Simulation summary

| crystal | space group | functional | result |
|---|---|---|---|
| monoclinic CsAg2Sc3Te6 | C2/m, #12 | hybrid DFT (HSE06) | calculated smallest direct gap 1.31 eV; calculated Eg (with SOC) 0.73 eV; calculated minimum direct band gap with spin-orbit coupling 1.17 eV |
| monoclinic SrPb2O2Cl2 | C2/m, #12 | r²SCAN+rVV10 shifted to the HSE06 gap | E_onset (direct absorption, α = 1/μm) 3.51 eV; calculated offset of the absorption onset above the band gap 0.13 eV; E_onset (direct absorption, α = 10/μm) 4.64 eV; α at 589 nm (direct transitions only) 0.00 per μm; ideal solar cell efficiency η (thickness L = 0.5 μm, direct absorption) 1.2 % |
| monoclinic C16H9ClF3N3O2 | Pc, #7 | r²SCAN+rVV10 | conduction-band effective mass 12.00 mₑ |
| orthorhombic TiOF | Pmmn, #59 | r²SCAN+U+rVV10 | formation energy -3.38 eV/atom |